PbSn2GeSe2Te2 in #6
functional: DFT-r2SCAN
remark: doubtful
mean electron mass: 0.28 m_e

Ta4NiIr7 in C2/m
functional: DFT-PBEsol
volume: 14.8 Å³/atom

SnGeO4 in Cmmm, +1.5% biaxial strain in the (001) plane
functional: DFT-PBEsol
volume: 11.0 Å³/atom

Ba5SrB2P2O6 in P-6m2
functional: DFT-HSE06
computed band gap: 2.56 eV

SnGe12Si3 in #156, +1.5% (0001) biaxial strain
functional: PET-MAD-S 1.6 (machine-learned potential)
volume: 23.6 Å³/atom

Li2GeSe3 in #44
functional: DFT-HSE06
energy of formation: -0.87 eV/atom

W3NbS8 in #12
functional: optB88-vdW
density of states within about 0.4 eV of the Fermi level: 0.406 states/eV per atom

ZnNa2SiS2Se2 in #42, +2.4% (010) biaxial strain
functional: DFT-HSE06
computed band gap: 2.08 eV